Simulation summary

At the rev-vdW-DF2 level, Hf2ZrIr6Pt3 (C2/m) (remark: doubtful: it includes the strain energy of another functional's geometry) shows a ΔH_mix relative to ZrIr₂Pt (P4/mmm) and HfIr₂Pt (P4/mmm) of 0.442 meV/atom.